Calculated properties

formula  case  method  remark  (-1/-2) charge transition level above the Si VBM [eV]
Si vacancy near the interface of SiO2 on Si(001) under 1.5% biaxial tension  2.1 Å into the Si from interface 1, at a site bonded to 4 Si  TASK  one site in one model; one charge is only metastable; the defect moves or rebonds away from this site; includes a wider rearrangement of the stack; a lower state of another sort isn't counted; the same calculation in HSE06 missed its lab check  0.97